DFT results

Calculations on the H<sub>3</sub>PO<sub>4</sub>-aided reaction of Si(NH<sub>2</sub>)<sub>3</sub>-N(SiH<sub>3</sub>)<sub>2</sub> (SiN cluster model) with liquid water to break the Si-N bond (explicit solvation by 3 further H2O, 1 mol dm⁻³ etchant, by an associative mechanism) with LC-ωPBE-D3(BJ)/SMD//B3LYP-D4 (remark: this method missed its lab check) yield a Gibbs energy of the reactant complex relative to the separated reactants (25 °C) of -5.0 kJ/mol, a Gibbs energy of the first transition state relative to the separated reactants (Si-O forms, 25 °C) of 5.8 kJ/mol, a Gibbs energy of the first intermediate relative to the separated reactants (adduct, 25 °C) of -15.9 kJ/mol, a Gibbs energy of the second transition state relative to the separated reactants (2 H transfers, 25 °C) of -13.1 kJ/mol, a Gibbs energy of the second intermediate relative to the separated reactants (adduct, 25 °C) of -70.1 kJ/mol and a Gibbs energy of the third intermediate relative to the separated reactants (adduct, 25 °C) of -51.8 kJ/mol.

With r²SCAN, we obtain for the 180° domain boundary on (11-20) in wurtzite ZnO (armchair inversion domain boundary, +3% biaxial strain perpendicular to the c axis) (remark: not checked against measurements) a wall energy of 152.5 mJ/m², a barrier for the whole wall to move one step of 83.4 mJ/m² and a change in polarization across the wall of 144.0 μC/cm².

Calculations on TiO<sub>2</sub> in the rutile structure with Sc on 1 of the Ti sites and F on 1 of the O sites in 16 formula units (lowest-energy config. found, stress = 0, SG Cm, ideal rutile axes, a ≤ b) with r²SCAN+rVV10 (remark: not checked against measurements; functionals disagree on how polar it is; the cell is polar, so this may be a frozen ferroelectric's response; undoped rutile TiO2 comes out much too soft; includes local shifts around the defects) yield an ionic polarization from formal charges of 3.2 μC/cm².

With HSE06 on r²SCAN+rVV10 geometries, we obtain for a free-standing (001) film of 6 cation layers cut from polar orthorhombic (Pca21) ZrO2 (polar axis c, with 1 × (3 O replaced by 2 N) on each face per 27 Å² cell, faces named by its polarization as cut) (remark: not checked against measurements; the film left that phase as it relaxed, and what it became depends on the search; the k-mesh can miss a band edge) an ionisation energy (polarization's positive face) of 6.93 eV, an ionisation energy (polarization's negative face) of 6.33 eV, an electron affinity (polarization's positive face) of 3.51 eV, an electron affinity (polarization's negative face) of 2.90 eV and a calculated band gap (counting any surface states) of 3.43 eV.

With r²SCAN, we obtain for an O atom (bonded to 2 In, 1 Ga and 1 Zn; 3.97 Å from the defect) at interstitial H (charge -1; as H on metal; nearest metals Zn at 1.6 Å, In at 2.1 Å, Zn at 2.8 Å, In at 3.0 Å and Ga at 3.3 Å) in InGaZnO<sub>4</sub> in the amorphous phase (remark: such values missed their lab check; a learned potential made the glass; usually not the lowest form at this charge) a quadrupole coupling C_Q of ¹⁷O of 3.28 MHz and a field-gradient asymmetry η of 0.68.

With r²SCAN+rVV10, we obtain for the reaction O-HfBr3* + NH3 → O-HfBr2(NH2)* + HBr (co-reactant's ligand exchange; following O-H* + HfBr4 → O-HfBr3* + HBr; the grafted Hf is bonded to one O and one OH of the surface) on SiO<sub>2</sub>(101) surface (α-cristobalite) bearing 4.9 OH/nm² as single silanols (1.63 nm² supercell) a zero-point correction to the activation barrier (from the adsorbed state) of -0.26 eV, a zero-point correction to the transition-state energy (relative to the separated reactants) of -0.13 eV, a zero-point correction to the adsorption energy before reaction of 0.14 eV and a zero-point correction to the reaction energy (from the separated reactants to the separated products) of -0.10 eV.

With RPBE//rev-vdW-DF2, we obtain for the reaction H2* → 2 H* on Ru(0001) precovered with 1.3 (EtCp) per nm² (1.59 nm² cell) a reverse activation barrier from the separately adsorbed products of 0.41 eV and an energy of the transition state relative to the gas-phase reactant of -0.05 eV.

With HSE, we obtain for antimony-doped Hf<sub>0.5</sub>Zr<sub>0.5</sub>O<sub>2</sub> in the polar Pca2_1 phase, Sb on 12.5% of cation sites with compensating V_O on 3.12% of O sites (zero stress, single Hf<sub>14</sub>Zr<sub>14</sub>Sb<sub>4</sub>O<sub>62</sub> SQS, single domain, axis 1 ∥ long axis, axis 3 ∥ P (fluorite reference)) (remark: not checked against measurements; functionals disagree widely) a piezoelectric constant d33,f of a clamped film (along c) of -12.58 pm/V.

Calculations on the post-reaction complex of the ligand exchange Ga(CH<sub>3</sub>)<sub>3</sub> + Al(C<sub>2</sub>H<sub>5</sub>)<sub>3</sub> → Ga(C<sub>2</sub>H<sub>5</sub>)(CH<sub>3</sub>)<sub>2</sub> + Al(C<sub>2</sub>H<sub>5</sub>)<sub>2</sub>(CH<sub>3</sub>) in the gas phase (singlet state) with r²SCAN-D4//ωB97X-D3(BJ) (remark: not checked against measurements) yield an enthalpy at 298 K relative to the separated reactants of -76.6 kJ/mol.

With r²SCAN+rVV10, we obtain for a 4-layer stack of GaSe in AbbA BccB CaaC AbbA stacking (site order: bottom to top, uppercase = anion) a lattice constant (fixed at the lone layer's) of 3.751 Å.

Calculations on amorphous indium gallium oxide (In:Ga = 1:5 in atomic ratio) with interstitial hydrogen (E<sub>F</sub> at CBM, ½H<sub>2</sub> as reference state, 180-atom structure no. 4) with DD-PBE0 (remark: a learned potential made the glass; not checked against measurements; includes a lasting rearrangement of the glass) yield a formation energy at the most stable site (charge -1, as a hydroxyl beside two trapped electrons) of -0.66 eV.

Calculations on Cu migration by the vacancy mechanism in Ti2CN [I41/amd] (an ordered alloy, on Ti's site, paired with a vacancy of Ti) with r²SCAN (remark: this method missed its lab check) yield an activation energy of diffusion at a fixed vacancy concentration of 3.43 eV.

With PBEsol + dilute-defect thermodynamics, we obtain for antisite–interstitial pair (Mo_Al + Al_i) in Al<sub>5</sub>Mo intermetallic [R-3c, No. 167] (energetically most favorable configuration among those sampled) (remark: not checked against measurements) an effective (Arrhenius) formation energy at 300 °C (stoichiometric crystal) of 6.17 eV, an effective (Arrhenius) formation energy at 300 °C (0.2 at.% excess Al) of 6.92 eV and an effective (Arrhenius) formation energy at 300 °C (0.2 at.% excess Mo) of 4.33 eV.

With transition-state theory on rev-vdW-DF2//r²SCAN+rVV10, we obtain for the reaction N-H* + Ru(EtCp)2 → N-Ru(EtCp)* + EtCpH (first ligand exchange) on β-Si3N4(0001) with 6.0 NH2 and 6.0 NH per nm² (1.50 nm² cell) (remark: r2SCAN+rVV10 missed its lab check on barriers) a log10 of the rate constant of crossing the barrier in s⁻¹ (from the adsorbed state, 100 °C) of -24.3, a log10 of the rate constant of crossing the barrier in s⁻¹ (from the adsorbed state, 200 °C) of -16.5, a log10 of the rate constant of crossing the barrier in s⁻¹ (from the adsorbed state, 300 °C) of -11.4 and a log10 of the rate constant of crossing the barrier in s⁻¹ (from the adsorbed state, 400 °C) of -7.9.

With r²SCAN+rVV10, we obtain for a 6-atom tantalum nucleus on the clean TiC(100) surface (unreacted with the surface) (remark: this method missed its lab check; a larger cell may hold a lower, longer shape; the program warned about an electronic state) an energy of the heaped or upright form less the flat-lying form of 1.00 eV.

With rev-vdW-DF2//r²SCAN+rVV10, we obtain for the reaction O-H* + Ru(tmm)(CO)3 → O-Ru(CO)3(tmm·H)* (Ru(tmm)(CO)3 = tricarbonyl(trimethylenemethane)ruthenium) at a full inhibitor layer of aniline (bound by aniline + OH* → C6H6N* + H2O; 2.7 per nm²) on amorphous TiO<sub>2</sub> surface with an OH density of 4.1 nm⁻² (surface cell area 1.46 nm²) (remark: not checked against measurements; an unconfirmed saddle; one patch of a glass that a learned potential made) a transition-state energy (relative to the separated reactants) of 0.89 eV, an activation barrier (from the adsorbed state) of 1.68 eV and a shift of the transition-state energy by the inhibitor (inhibited less uninhibited surface, each at its best site) of 0.53 eV.

Calculations on Si replacing N at the I<sub>2</sub> fault, (0001) plane, in GaN (gallium mononitride) [P6<sub>3</sub>mc, No. 186] (net charge -1 e) with PBEsol on r²SCAN geometries (remark: not checked against measurements) yield a segregation energy (on the site nearest the fault plane, negative if bound, from the side of the polar fault on which the guest's energy is lower) of -0.011 eV and a segregation energy (on the lowest site near the fault, negative if bound, from the side of the polar fault on which the guest's energy is lower) of -0.043 eV.

Calculations on the Si adatom on Mo/Si-terminated A15 Mo3Si(100) (bulk-truncated surface, most stable termination) with RPBE (remark: the same calculation in r2SCAN missed its lab check on pure metals' adatoms) yield a migration barrier (along the faster of two perpendicular surface axes) of 0.52 eV, an activation energy of diffusion, formation plus migration (along the faster of two perpendicular surface axes, stoichiometric crystal at 300 °C) of 1.18 eV, a migration barrier (along the slower of two perpendicular surface axes) of 0.52 eV and an activation energy of diffusion, formation plus migration (along the slower of two perpendicular surface axes, stoichiometric crystal at 300 °C) of 1.18 eV.

With optB88-vdW//rev-vdW-DF2, we obtain for the transfer of one H atom from adsorbed Cp to the Mo(321) surface to leave adsorbed cyclo[CCHCHCHCH] (remark: not checked against measurements) a reaction energy (each species adsorbed separately) of -0.29 eV.

Calculations on an antipolar o-HfO<sub>2</sub> (211) film (Pbca, freestanding, 5 cation layers thick) (clean surfaces, biaxial strain ε = +1.5%, indices of the 10.0 × 5.2 × 5.0 Å bulk cell) with r²SCAN+rVV10 (remark: the same calculation in HSE06 missed its lab check; the k-mesh can miss a band edge) yield an ionisation energy (from the bulk band edge, mean of both faces) of 7.45 eV.

Calculations on the aqueous cleavage of the Si-O bond of Si(CH3)3-OSi(OH)3 (a cluster model of a silylated oxide or low-k film) by H3PO4 (adduct-free direct pathway, 1 M etchant, 3 added explicit waters) with r²SCAN-D4/SMD//B3LYP-D4 (remark: this method missed its lab check; the change with temperature is unreliable) yield a log10 of the Eyring rate per bond in s⁻¹ (80 °C, 1 mol/L of etchant) of -4.0 and a log10 of the Eyring rate per bond in s⁻¹ (160 °C, 1 mol/L of etchant) of -2.7.

With PBEsol ΔSCF on r²SCAN+rVV10 geometries, we obtain for a C atom (bonded to H, N and C; C-N 1.35 Å, C-C 1.40 Å) of intact adsorbed pyrrole on bare α-Al<sub>2</sub>O<sub>3</sub> (0001) substrate (surface coverage 0.73 nm⁻²) (remark: not checked against measurements) a core-level C 1s binding-energy shift (relative to C bonded to H, N and C in gaseous pyrrole) of 0.16 eV.

Calculations on gaseous Ir(thd)(CO)2 (name: dicarbonyl(2,2,6,6-tetramethyl-3,5-heptanedionato)iridium) with binary-encounter-Bethe (BEB) theory on Hartree-Fock orbitals with an ωB97M-V threshold (remark: not checked against measurements; Hartree-Fock's electronic state may differ from DFT's) yield a peak total electron-impact ionization cross section of 38.6 Å² and an electron energy at the peak of the ionization cross section of 82 eV.

With scalar-relativistic r²SCAN, we obtain for the fluorine–bromine neutral-atom pair in isolation (spin treatment: unrestricted, state: lowest found) an expectation value of S² (1 Å apart) of 0.00, an expectation value of S² (1.1 Å apart) of 0.00, an expectation value of S² (1.2 Å apart) of 0.00, an expectation value of S² (1.3 Å apart) of 0.00, an expectation value of S² (1.4 Å apart) of 0.00 and an expectation value of S² (1.5 Å apart) of 0.00.